Simulation summary

[HSE06@PBE] AlBN2 [P3m1], (11-20) surface, 5.7 Å film: electron affinity χ = 2.4 eV
[vdW-DF-cx] zinc blende SiGe, (110) surface, H-terminated 3.9 Å slab: electron affinity χ = 2.7 eV